Simulation summary

According to PW91, PbSrSn2O6 (Fm-3m) has a Voigt-Reuss-Hill Poisson ratio ν_VRH of 0.260, an aggregate compressional wave velocity VP of 5.954 km s⁻¹, a shear sound speed (polycrystalline) of 3.392 km s⁻¹ and a Debye temperature from elastic constants of 466.5 K.